Computed values

| Compound | Symmetry | Method | Result |
|---|---|---|---|
| BAl4As4Sb | I-4m2 | DFT-r2SCAN | average electron effective mass 0.21 m0 |
| Sb4GaNAs4 | I-4 | SG4 | E_form 0.23 eV per atom |